transition-state theory on rev-vdW-DF2//r2SCAN+rVV10 run on H-covered Si(110) surface, apart from the reacting sites, reaction SiHCl3(g) → SiHCl2* + Cl* (dissociative adsorption) at two bonded surface atoms (bare Si and bare Si), lateral cell area of 1.25 nm² (remark: r2SCAN+rVV10 missed its lab check on barriers) finished: log10 of the rate of crossing the barrier in s⁻¹ (from the gas at 1 Torr, per free site, 400 °C) = 1.6, log10 of the rate of crossing the barrier in s⁻¹ (from the gas at 1 Torr, per free site, 600 °C) = 1.5, log10 of the rate of crossing the barrier in s⁻¹ (from the gas at 1 Torr, per free site, 800 °C) = 1.5, log10 of the rate of crossing the barrier in s⁻¹ (from the gas at 1 Torr, per free site, 1000 °C) = 1.5, log10 of the rate constant of crossing the barrier in s⁻¹ (from the adsorbed state, 400 °C) = 10.2, log10 of the rate constant of crossing the barrier in s⁻¹ (from the adsorbed state, 600 °C) = 10.6
transition-state theory on ωB97M-V//r2SCAN+rVV10 run on α-cristobalite SiO₂(101) with 2.4 -OSi(CH3)3 nm⁻² and 2.4 OH nm⁻², etch step (*O)Si(CH3)3 + H2O(g) → *OH + Si(CH3)3(OH)(g) (H2O breaking the last Si-O back bond), A = 1.63 nm² per surface cell (remark: r2SCAN+rVV10 missed its lab check on barriers; a higher saddle may lie on the way) finished: log10 of the rate of crossing the barrier in s⁻¹ (from the gas at 1 Torr, per free site, 250 °C) = -9.4, log10 of the rate of crossing the barrier in s⁻¹ (from the gas at 1 Torr, per free site, 600 °C) = -5.0, log10 of the rate constant of crossing the barrier in s⁻¹ (from the adsorbed state, 25 °C) = -18.0, log10 of the rate constant of crossing the barrier in s⁻¹ (from the adsorbed state, 250 °C) = -5.1, log10 of the rate constant of crossing the barrier in s⁻¹ (from the adsorbed state, 600 °C) = 1.7